First-principles data

According to r2SCAN, Ba₂Ag₂SeSF₂ (P4mm) (remark: signs depend on the cell's orientation) has an EO coefficient r13 of -0.53 pm/V, an EO coefficient r33 of 0.30 pm/V and an EO coefficient r51 of -0.10 pm/V.
According to r2SCAN, Cu₂ZnSiSe₂S₂ (C2) (remark: signs depend on the cell's orientation) has an EO coefficient r63 of 0.93 pm/V, an EO coefficient r52 of 0.90 pm/V, an EO coefficient r32 of 0.83 pm/V, an EO coefficient r12 of -0.82 pm/V, an EO coefficient r43 of 0.72 pm/V and an EO coefficient r61 of -0.59 pm/V.
At the r2SCAN and r2SCAN+rVV10 level, In₂SeS₂ (I4₁md) (remark: signs depend on the cell's orientation) shows an EO coefficient r33 of -2.44 pm/V, an EO coefficient r51 of -1.00 pm/V and an EO coefficient r13 of 0.17 pm/V.
At the r2SCAN and r2SCAN+rVV10 level, CaNb2F12 (C2) (remark: signs depend on the cell's orientation) shows an EO coefficient r61 of -0.59 pm/V, an EO coefficient r22 of 0.37 pm/V, an EO coefficient r12 of -0.30 pm/V, an EO coefficient r41 of 0.16 pm/V, an EO coefficient r52 of -0.15 pm/V and an EO coefficient r32 of -0.08 pm/V.
According to r2SCAN and r2SCAN+rVV10, MgGaAlTe₃Se (P1) (remark: signs depend on the cell's orientation) has an EO coefficient r23 of -0.82 pm/V, an EO coefficient r31 of -0.82 pm/V, an EO coefficient r11 of -0.78 pm/V, an EO coefficient r22 of -0.75 pm/V, an EO coefficient r43 of -0.69 pm/V and an EO coefficient r12 of 0.62 pm/V.
According to r2SCAN, LiB₆C (Amm2) (remark: signs depend on the cell's orientation) has an EO coefficient r42 of -0.28 pm/V, an EO coefficient r23 of -0.27 pm/V, an EO coefficient r33 of 0.19 pm/V, an EO coefficient r13 of 0.06 pm/V and an EO coefficient r51 of 0.05 pm/V.
At the r2SCAN level, praseodymium(III) formate (R3m) (remark: signs depend on the cell's orientation) shows an EO coefficient r22 of -2.73 pm/V, an EO coefficient r51 of -1.91 pm/V, an EO coefficient r33 of 1.14 pm/V and an EO coefficient r13 of -0.76 pm/V.
According to r2SCAN, Bi₂O₂(SO₃) (P1) (remark: signs depend on the cell's orientation) has an EO coefficient r42 of -1.45 pm/V, an EO coefficient r63 of -1.29 pm/V, an EO coefficient r43 of 1.00 pm/V, an EO coefficient r23 of 0.55 pm/V, an EO coefficient r41 of -0.45 pm/V and an EO coefficient r52 of -0.36 pm/V.
At the r2SCAN level, GeSiON₂ (Cm) (remark: signs depend on the cell's orientation) shows an EO coefficient r13 of 1.13 pm/V, an EO coefficient r33 of -0.76 pm/V, an EO coefficient r51 of 0.63 pm/V, an EO coefficient r11 of 0.50 pm/V, an EO coefficient r23 of 0.48 pm/V and an EO coefficient r42 of 0.48 pm/V.
At the r2SCAN level, CaP2N4 (Cc) (remark: signs depend on the cell's orientation) shows an EO coefficient r51 of 1.60 pm/V, an EO coefficient r13 of 1.48 pm/V, an EO coefficient r33 of -1.40 pm/V, an EO coefficient r21 of 1.23 pm/V, an EO coefficient r62 of 1.03 pm/V and an EO coefficient r23 of -0.67 pm/V.
According to r2SCAN, Ca₃Al₃NbSi₂O₁₄ (P321) (remark: signs depend on the cell's orientation) has an EO coefficient r11 of 0.76 pm/V and an EO coefficient r41 of -0.23 pm/V.
At the r2SCAN level, YAl₃N₄ (Cm) (remark: signs depend on the cell's orientation) shows an EO coefficient r23 of -2.45 pm/V, an EO coefficient r42 of -1.81 pm/V, an EO coefficient r53 of -1.18 pm/V, an EO coefficient r33 of 1.03 pm/V, an EO coefficient r31 of -0.74 pm/V and an EO coefficient r11 of -0.44 pm/V.